Computed values

1. ordered K₂PtSe₀.₅S₁.₅ in C2: r2SCAN meta-GGA static dielectric constant 8.6
2. ordered InAs₀.₇₅Sb₀.₂₅ in R3m, (0001) biaxial strain, ε = -1%: HSE06 hybrid DFT calculated band gap 0.00 eV
3. NbPt in Pmma: optB86b-vdW calculated band gap 0.00 eV [lab value: NbPt (phase not stated): band gap 0 eV (a metal, no gap)]
4. YZr₃Al₈ in P3m1: HSE12s+SOC calculated band gap 0.00 eV
5. Ge3Si6C in Cm, +3% uniaxial strain along [001]: GGA-PBEsol energy relative to the unstrained cell 9.761 meV/atom, uniaxial stress, positive in tension 5.551 GPa
6. YScGe₂ in Amm2: HSE06 hybrid DFT (remark: without LO-TO splitting) highest zone-center phonon 238 cm-1
7. lithium rubidium sulfate in F-43m, keeping the CsLiSO₄ lattice: GGA-PBEsol calculated band gap 5.00 eV
8. In7Sn3 in C2/m: r2SCAN meta-GGA volume 26.8 Å³/atom
9. Bi4O7 in P-1, +3% biaxial strain in the (100) plane, other dimensions held: GGA-PBEsol (remark: without LO-TO splitting) highest zone-center phonon 583 cm-1
10. HgTlGaSnBr₄ in Cm: HSE06 hybrid DFT (remark: without LO-TO splitting) highest zone-center phonon 129 cm-1
11. ScInGaN3 in P3m1, +1.5% uniaxial strain along [0001], other dimensions held: BLYP calculated band gap 1.41 eV
12. CdBePH in P3m1: HSEsol (remark: without LO-TO splitting) highest zone-center phonon 1352 cm-1
13. MgPb₅SSe₅ in P2/m, +4.5% (001) biaxial strain, out-of-plane dimension fixed: GGA-PBEsol lowest optical phonon at the zone centre (negative if imaginary) -31.85 cm⁻¹
14. Ba₂AgAu₄Bi₃ in P-4m2: DFT-LDA density of states within about 0.2 eV of the Fermi level 0.321 states/eV per atom
15. LaCuGe2Si in I4mm: r2SCAN meta-GGA resistivity times mean free path, ρλ (along c) 43.82 10⁻¹⁶ Ω m²
16. HfAuCu₄ in F-43m, (001) biaxial strain, ε = +2%: GGA-PBEsol lowest optical phonon at the zone centre (negative if imaginary) 92.14 cm⁻¹
17. CoC₂N₂SeS in Cm: r2SCAN meta-GGA (remark: doubtful: it includes the strain energy of another functional's geometry) formation energy 0.16 eV/atom
18. TaP in I41md, +1.6% biaxial strain in the (001) plane, other dimensions held: Hartree-Fock+SOC energy relative to the unstrained cell 14.01 meV/atom, mean in-plane stress, positive in tension 8.245 GPa
19. NbZrCu2 in P4mm: DFT-LDA formation energy 0.02 eV/atom
20. TiNbCuAl₅ in P4/mmm: HISS calculated band gap 0.00 eV
21. GeSiO4 in P2221: vdW-DF3-opt1 calculated smallest direct gap 4.542 eV
22. SnHfSiGeO₇ in P1, under uniaxial strain of -1.2% in the [001] direction: PET-OMAD-S (machine-learned potential) volume 13.0 Å³/atom
23. CsYSe2 in P-3m1: GGA-PBEsol bulk modulus 38 GPa
24. SrLuAgS₃ in Cmcm: HSE06 hybrid DFT volume 22.5 Å³/atom